- triclinic CaBO₃ in P1, No. 1: SCAN+rVV10 effective mass of electrons 3.85 m0
- K2NaLiZn2Se4 in C222: TASK effective mass of electrons 0.30 m0
- monoclinic SrPbO₃ (strontium metaplumbate) in C2/m, No. 12: r2SCAN+rVV10 effective mass of electrons 0.33 m0
- tetragonal PtSO₄ (platinum(II) sulfate) in I4̄, No. 82: mBJ effective mass of electrons 3.61 m0
- Al6PAs5 in P3m1: r²SCAN effective mass of electrons 0.39 m0
- orthorhombic PbHg₂ZnTeS₃ in Pmm2, No. 25: r²SCAN effective mass of electrons 0.28 m0
- orthorhombic Mg₃BeC₈ in Immm, No. 71: rVV10 effective mass of electrons 0.43 m0
- trigonal BaSrCa₂O₂Se₂ in P3m1, No. 156: TASK effective mass of electrons 0.44 m0